First-principles data

Calculations on the open step along [11-2] on the (111) surface of NiSi2 (fluorite structure, unreconstructed, terrace ending in a whole Si-Ni-Si layer, one layer high, from the vicinal (132) surface with terraces 7.6 Å wide, third lowest-energy edge termination in PBEsol at midway chemical potentials, whose least coordinated atom is Ni with 4 neighbours, with 1 fewer Si atom per period than the crystal and its terraces would have) with DFT (PBEsol) yield a reduction in step energy per period due to relaxation of 343 meV, an excess broken bonds over the flat terrace per repeat unit of the step edge (bond length ≤ 2.80 Å) of 4, a unit cell length along the step edge of 6.60 Å and a h_step of 3.11 Å.

With rev-vdW-DF2, we obtain for SiH₃SiH₂ coadsorbed with a pre-existing Cp adlayer (1.9 per nm²) on Ni/Si-terminated NiSi(111) (A = 1.54 nm²) a q_ads (Bader) of -0.10 e, an adsorption-induced work function shift Δφ of 0.29 eV and an upper end of the adsorbate's harmonic vibrational spectrum of 2143 cm⁻¹.

With rev-vdW-DF2//r2SCAN+rVV10, we obtain for H2 adsorbed on TiN(111), with a full layer of O in the places of the next N, and H on one O in three, carrying the product of Mo(CO)6 → Mo(CO)5* + CO (supercell area of 0.93 nm²) (remark: not checked against measurements; the precursor's own reaction is doubtful) an adsorption energy of the intact molecule, negative when bound of -0.11 eV.

With CCSD(T)//ωB97X-D3(BJ), we obtain for the gas-phase dissociative electron attachment e⁻ + CF3OCF=CF2 → CF3O⁻ + C2F3 (parent molecule: perfluoro(methyl vinyl ether)) (remark: not checked against measurements) a reaction threshold energy from thermochemistry at 0 K of 0.32 eV.